[r²SCAN] KTlAu₂Te₂ (#164): volume = 30.9 Å³ per atom
[PBEsol] KO₃I (#11): theoretical smallest direct gap = 3.033 eV [observed: KO3I (P1): optical gap = 4.02 eV (single crystal, 298 K, optical absorption edge)]
[r2SCAN+D3(BJ)] PtTe₂ (#186), two-dimensional crystal, 3 monolayers: cleavage energy = 0.51 J/m²
[r2SCAN+SOC] TaW₂Mo₈ (#12), (110) slab, thickness t = 12.4 Å (remark: doubtful: it includes the strain energy of another functional's geometry): surface energy = 3.42 J/m²
[HISS] IrZn₂Ge (#194), (0001) slab, thickness t = 16.4 Å: work function = 3.87 eV
[r²SCAN] Ba₄Cu₄Co₂O₄Se₃S (#38) (remark: doubtful): formation energy = -1.49 eV per atom
[HSEsol] Sn₂MnTe₄ (#12), (110) slab, thickness t = 11.7 Å: theoretical band gap = 0.00 eV
[HSE12+SOC] AgCuIn₄ (#123): density of states within about 0.4 eV of the Fermi level = 0.297 states/eV per atom
[LDA] MoReS₃Te (#6), neutral Li in an interstitial position (Liᵢ), 24 atoms per supercell: density of states within about 0.4 eV of the Fermi level = 0.419 states/eV per atom
[r2SCAN+rVV10] ScZnIn2 (Cmcm), (001) surface, 9.9 Å film: density of states within about 0.2 eV of the Fermi level = 0.691 states/eV per atom
[HISS] Mg₅Ag₂Zn (#55), Ni substituting for Zn (Ni(Zn)), on 1 of 4 sublattice sites: density of states within about 0.4 eV of the Fermi level = 0.254 states/eV per atom
[PET-OMat-S+D3(BJ) (machine-learned potential)] Ga₃NPAs (#156), neutral vacant Ga site (Va(Ga)) (site 4 of 6), 36-site supercell, all Δμ = 0 relative to the elemental phases: formation energy = 2.97 eV